Computed values

Crystal & Symmetry & Theory & Result \\
\hline
Li$_{2}$Ag$_{4}$InGa & P4/mmm, tetragonal & r²SCAN & nearest neighbours (Ag–Ga) 2.72 Å; nearest neighbours (Li–Ag) 2.72 Å; nearest neighbours (Ag–In) 2.87 Å \\
In10RhS10 & Pbam & r2SCAN+rVV10 & nearest neighbours (In–S) 2.41 Å; nearest neighbours (In–Rh) 2.55 Å \\
CaLaPS & R3m & r2SCAN+rVV10 & nearest neighbours (La–P) 2.90 Å; nearest neighbours (Ca–P) 2.94 Å; nearest neighbours (Ca–S) 2.95 Å \\
C17H17ClIN3O & Cc & r2SCAN+rVV10 & nearest neighbours (H–I) 2.78 Å \\